DFT results

According to rev-vdW-DF2, the band of the Si-H stretch of SiH bonded to three Si (one mode per cell) at the reacting site after the step GeH3* → GeH* + H2(g) (at two bonded surface atoms (Si-GeH3 and Si-H)) on otherwise H-covered Si(110) (1.3 nm² cell) (remark: not checked against measurements; the product may have lower forms) has an IIR per cell (E ⊥ surface) of 3.6 km/mol.

According to GGA-PBEsol, the band of the bend of SiH bonded to two Ge (mixed with the bend of H bonded to two Si; the lower in wavenumber of 2 such; one mode per cell) at the reacting site after the step Cl* + H* → HCl(g) (with both atoms from the first of two neighbouring top atoms that aren't dimerised (SiH-Cl and SiH-H); each site atom also has an outer H) on otherwise H-covered Ge(001)-2×1, with its top layer of Si (2.6 nm² surface cell) (remark: not checked against measurements; the product may have lower forms; rough, from few k-points) has an IR intensity per cell summed over both in-plane directions of 160 km/mol.

At the rev-vdW-DF2 level, the band of the symmetric C-H stretch of CH3 bonded to N (2 modes per cell) at the reacting site after the step O-H* + O-Hf(NEtMe)3* → (O)2Hf(NEtMe)2* + HNEtMe (earlier: Hf(NEtMe)4 binds at O-H and loses NEtMe as HNEtMe) on amorphous SiO₂ with 4.1 OH/nm² (1.5 nm² surface cell) (remark: not checked against measurements; one small patch, and a learned potential made the glass; the product may have lower forms) shows an IIR per cell (E ⊥ surface) of 2.6 km/mol.

According to GGA-PBEsol, the band of the rock of NH2 bonded to Si (7 modes per cell) at the reacting site before the step N-H* + MoF6 → N-MoF5* + HF on β-Si3N4(0001) with 6.0 NH2 and 6.0 NH per nm² (1.5 nm² cell) (remark: not checked against measurements) has an IIR per cell (E ⊥ surface) of 9.2 km/mol.

At the rev-vdW-DF2 level, the band of the bend of NH bonded to Al and Hf (mixed with the rock of NH2 bonded to Al; the lower in wavenumber of 2 such; one mode per cell) at the reacting site after the step N-H* + Hf(NEtMe)4 → N-Hf(NEtMe)3* + HNEtMe on (101̄0) face of AlN whose topmost Al atoms each carry one NH₂ and whose topmost N atoms each carry one H (0.9 nm² surface cell) (remark: not checked against measurements; the product may have lower forms) shows an IIR per cell (E ⊥ surface) of 3.1 km/mol.

At the GGA-PBEsol level, the band of the bend of OH bonded to two Hf (the 2nd highest in wavenumber of 3 such; one mode per cell) at the reacting site after the step O-H* + MoO2Cl2 → O-MoO2Cl* + HCl on hydroxylated monoclinic HfO₂(1̄11) with terminal and bridging OH densities of 2.3 and 2.3 nm⁻² respectively (1.3 nm² surface cell) (remark: not checked against measurements; the product may have lower forms) shows an IIR per cell (E ⊥ surface) of 1.7 km/mol.